First-principles data

Calculations on a surface Mo atom (bonded to 10 Mo, and to S of the adsorbate; level with the adsorbate-free surface's top heavy atom; one of 4 alike) beside adsorbed atomic S on bare Mo(110) (coverage 0.89 per nm²) with PBEsol ΔSCF on r²SCAN+rVV10 geometries yield an EB(Mo 3d5/2) (EF = 0, calibrated to one experimental line) of 227.78 eV and a Mo 3d5/2 core-level shift with respect to the substrate line of -0.11 eV.